First-principles data

compound & case & theory & remark & result \\
\hline
aqueous-phase reaction Si(OH)3-Si(GeH3)3 + H2O (Si–Si cleavage, SiGe cluster model) & 3 additional explicit water molecules, pure water, associative pathway, not the lowest one found & ωB97M-V/SMD//B3LYP-D4 & this method missed its lab check & Gibbs free energy barrier at 25 °C (largest rise from the reactants or any preceding minimum) 86.3 kJ mol⁻¹ \\
the aqueous cleavage of the Si-N bond of SiF3-NHCH3 (a cluster model of SiCN) by H3PO4 & 3 further explicit waters, etchant at 1 mol/L, an alternative to the lowest path found, associative path & r2SCAN-D4/SMD//B3LYP-D4 & this method missed its lab check; rough, as a constrained structure stands in for a saddle; ωB97M-V's Si-N barriers are far below those from measured etch rates & Gibbs free energy barrier at 25 °C (largest rise from the reactants or any preceding minimum) 70.1 kJ mol⁻¹ \\
Si–N bond cleavage by aqueous H2PO4⁻ in the silicon nitride cluster model Si(NH2)2(OH)-NH2 & plus 3 explicit H2O, etchant conc. 1 M, proceeding associatively on a path other than the lowest found & ωB97M-V/SMD//B3LYP-D4 & this method missed its lab check; ωB97M-V's Si-N barriers are far below those from measured etch rates & Gibbs free energy barrier at 25 °C (largest rise from the reactants or any preceding minimum) 37.5 kJ mol⁻¹ \\
Si–N bond cleavage in Si(NHSiH3)(OH)2-NHSiH3 (a silicon nitride cluster model) by HF2⁻ with NH4⁺ in aqueous solution & +3 explicit H2O, [etchant] = 1 mol/L, preassociated, alternative path 2 (not the lowest), associative & ωB97M-V/SMD//B3LYP-D4 & this method missed its lab check; ωB97M-V's Si-N barriers are far below those from measured etch rates & Gibbs free energy barrier at 25 °C (largest rise from the reactants or any preceding minimum) 56.4 kJ mol⁻¹ \\
hydrolysis of the Si–H bond of SiH2(OH)-H in water & associative mechanism, in pure water, 3 extra water molecules treated explicitly & ωB97M-V/C-PCM//B3LYP-D4 & this method missed its lab check & Gibbs free energy barrier at 25 °C (largest rise from the reactants or any preceding minimum) 110.3 kJ mol⁻¹; log10 of the per-bond transition state theory rate in s⁻¹ at 25 °C in pure H2O -6.5 \\
splitting of the Si–O linkage of Si(OSiH3)2(NH2)-OSiH3 (a molecular model of silicon oxynitride) by a molecule of H3PO4 in aqueous media & microsolvated by 3 extra waters, 1 mol/L etchant, associative route & PBE0-D3(BJ)/SMD//B3LYP-D4 & this method missed its lab check; probably overstates the barrier, as another protonated group would leave first; rough, as its top isn't a saddle & Gibbs free energy barrier at 25 °C (largest rise from the reactants or any preceding minimum) 46.8 kJ mol⁻¹; log10 of the per-bond transition state theory rate in s⁻¹ at 25 °C in 1 M etchant 4.6 \\
aqueous Si-O scission with F⁻ as the etching species (SiF3-OSiH3 cluster for SiO2) & etchant 1 mol dm⁻³, 1 additional explicit solvent water, associative mechanism & LC-ωPBE-D3(BJ)/SMD//B3LYP-D4 & this method missed its lab check; with so few waters the barrier may be far off & Gibbs energy of activation at 25 °C taken as the largest increase from the reactants or any preceding minimum on or off the reaction path 72.7 kJ mol⁻¹; log10 of the per-bond transition state theory rate in s⁻¹ at 25 °C in 1 M etchant 0.1 \\
aqueous SiF3-OSiH3 + OH⁻ reaction (Si–O cleavage, SiO2 cluster model) & no explicit water beyond the model, etchant concentration 1 mol·L⁻¹, associative mechanism & ωB97M-V/SMD//B3LYP-D4 & this method missed its lab check; with so few waters the barrier may be far off & Gibbs free energy barrier at 25 °C (largest rise from the reactants or any preceding minimum) 92.7 kJ mol⁻¹; log10 of the per-bond transition state theory rate in s⁻¹ at 25 °C in 1 M etchant -3.5 \\